formula & system & functional & remark & result \\
\hline
an adlayer of Al(CH3) on Ru(10-15) & 1.35 nm² cell & optB88-vdW//rev-vdW-DF2 & not checked against measurements; a forced packing, past saturation & E_f per adsorbate at 12.6 nm⁻² (average, referenced to Al(s), CH4(g) and H2(g)) -0.76 eV \\
monoclinic P21/c ZrO2 with 3.12% Sn substitution on the cation sublattice and 3.12% uncompensated vacancies on the O sublattice & σ = 0, single SQS configuration, Zr31SnO62 & DFT (PBEsol) & not checked against measurements & mean static relative permittivity at constant strain 20.9; orientationally averaged ε∞ 5.59; smallest eigenvalue of the static εr tensor at zero strain change 17.5; intermediate principal value of the clamped static dielectric tensor 22.0; largest principal low-frequency dielectric constant, clamped (fixed strain) 23.3 \\
single gas-phase pair of neutral Cr and Co atoms & lowest electronic state found, relative to the separated-atom limit & scalar-relativistic CCSD(T) & not checked against measurements & potential energy of interaction with the atoms 0.25 Å apart 7144.2 eV; potential energy of interaction with the atoms 0.3 Å apart 4581.6 eV; potential energy of interaction with the atoms 0.35 Å apart 3103.7 eV; potential energy of interaction with the atoms 0.4 Å apart 2199.9 eV; potential energy of interaction with the atoms 0.45 Å apart 1571.4 eV; potential energy of interaction with the atoms 0.5 Å apart 1092.7 eV \\
AlMe2Cl adsorbed on bare amorphous HfO2 & molecular adsorption, coverage 0.84 nm⁻² & r2SCAN+rVV10 & not checked against measurements; one small patch, and a learned potential made the glass; counts from the monomer, though the vapour can be largely dimers & adsorption energy, defined as E(adsorbate/surface) − E(surface) − E(free adsorbate) -3.27 eV \\